DFT results

Within r2SCAN, CdS2Zn [Cm] is found to have a cell parameter a of 13.17 Å, a lattice parameter b of 3.953 Å and a c lattice constant of 6.944 Å.

MgPd4Sn2Sr [R-3m] was studied in r2SCAN, where its density of states within about 0.2 eV of the Fermi energy equals 0.424 states/eV per atom.